Computed values

K3Na4Hg4 (Immm); r2SCAN meta-GGA; calculated band gap: 0.00 eV
Y2AuZn16 (R3m); r2SCAN meta-GGA; interband ε2 (0.5 eV): 129; interband ε2 (0.75 eV): 65; interband ε2 (1 eV): 41; interband ε2 (1.25 eV): 30; interband ε2 (1.5 eV): 27; interband ε2 (2 eV): 23
Cu3Ag2Zn4 (C2/m); r2SCAN meta-GGA; resistivity times mean free path along worst axis: 8.73 ×10⁻¹⁶ Ω m²
Ti2V2Mo5 (P1); r2SCAN meta-GGA; calculated band gap: 0.00 eV
Gd3Zn11 (Immm); r2SCAN meta-GGA; permittivity at 633 nm (ε1): -5.4; permittivity at 633 nm (ε2): 21
CsNaTc2O8 (R-3m); r2SCAN meta-GGA; energy above hull: 21 meV/atom; cohesive energy: 4.88 eV/atom; density: 3.75 g/cm³
C12H16Cs2N12O16Zn (C2/m); r2SCAN+rVV10; electrons per atom (filled shells, Cs 5p): 6.0; band centre from the valence band top (filled shells, Cs 5p): -5.12 eV; electrons per atom (filled shells, Zn 3d): 10; band centre from the valence band top (filled shells, Zn 3d): -3.51 eV; electrons per atom (filled shells, C 2p): 1.8; band centre from the valence band top (filled shells, C 2p): -6.34 eV
Gd3RhAu2In3 (P-62m); r2SCAN meta-GGA; sizes of spin moments (with spin-orbit coupling, Gd): 7.11 μB
BaAl4Te7 (Pmn2_1); r2SCAN+rVV10; hole mass (along b): 0.56 m_e; hole mass (along a): 4.3 m_e; hole mass (along c): 6.4 m_e
NbSeO5 (P1); r2SCAN+rVV10; shear modulus: 31.4 GPa; Young's modulus: 76.3 GPa; Poisson ratio: 0.22; density: 4.40 g/cm³; hydrostatic bulk modulus: 38.6 GPa; universal anisotropy index: 3.2
SrRh2Zn9 (I4_1/amd); r2SCAN meta-GGA; states at the Fermi level per eV per atom of its element (Sr 4d): 0.64; states at the Fermi level per eV per atom of its element (Rh 4d): 0.54; states at the Fermi level per eV per atom of its element (Zn 3d): 0.010
HfRuAl5 (P4/mmm); r2SCAN meta-GGA; bulk modulus: 125 GPa